{"compound": "Ag9Zn2Al intermetallic", "space_group": "P4/mmm, no. 123", "system": "neutral Ag on the Zn site (Ag_Zn), 24-atom host supercell", "method": "r²SCAN", "DOS within ~0.4 eV of EF [states/eV per atom]": 0.268}
{"compound": "ordered SnSi0.5Ge0.5Te3", "space_group": "P31m, no. 157", "method": "DFT-LDA", "DOS within ~0.4 eV of EF [states/eV per atom]": 0.354}
{"compound": "LaGaAl intermetallic", "space_group": "P63/mmc, no. 194", "system": "Pb-on-Ga substitution (Pb_Ga), 1 out of 8", "method": "HSE", "DOS within ~0.4 eV of EF [states/eV per atom]": 0.420}
{"compound": "Zr5Se7O", "space_group": "R3m, no. 160", "method": "BLYP", "DOS within ~0.4 eV of EF [states/eV per atom]": 0.348}
{"compound": "ordered RuGe0.125Si0.875", "space_group": "P4/mmm, no. 123", "method": "GGA-PBEsol", "DOS within ~0.4 eV of EF [states/eV per atom]": 0.171}
{"compound": "Sc4Rh2CoPd intermetallic", "space_group": "R-3m, no. 166", "system": "neutral interstitial B atom (B_i), 32-atom host supercell", "method": "HSE", "remark": "doubtful: a missing or small moment may come from starting with too little spin, or none", "DOS within ~0.4 eV of EF [states/eV per atom]": 0.462}
{"compound": "hafnium cobalt germanide Hf4Co7Ge6", "space_group": "Im-3m, no. 229", "method": "MS0", "DOS within ~0.4 eV of EF [states/eV per atom]": 0.520}
{"compound": "lead ruthenium zirconium oxide PbRu2ZrO6", "space_group": "R3, no. 146", "system": "Ag-on-Pb substitution (Ag_Pb), 1 out of 4", "method": "GGA-PBEsol", "DOS within ~0.4 eV of EF [states/eV per atom]": 0.612, "spin polarization near the Fermi level [%]": -26.98, "total spin moment per cell [Bohr magnetons]": 8.068, "max. atomic spin moment ms [Bohr magnetons]": 0.652}
{"compound": "Nb2PtNi intermetallic", "space_group": "P4/mmm, no. 123", "system": "Al-on-Ni substitution (Al_Ni), 1 out of 8", "method": "r²SCAN", "DOS within ~0.4 eV of EF [states/eV per atom]": 0.666}
{"compound": "HfTaGe", "space_group": "I4/mmm", "method": "HSEsol", "DOS within ~0.4 eV of EF [states/eV per atom]": 0.334}
{"compound": "beta-Ti3Au", "space_group": "Pm-3n", "system": "Co substituting for Ti, 1 in 24", "method": "r²SCAN", "DOS within ~0.4 eV of EF [states/eV per atom]": 0.936}
{"compound": "BaMg6Zn4 intermetallic", "space_group": "P-6m2, no. 187", "system": "Cu-on-Zn substitution (Cu_Zn) (8-fold site), 1 out of 12", "method": "r²SCAN+SOC", "DOS within ~0.4 eV of EF [states/eV per atom]": 0.402}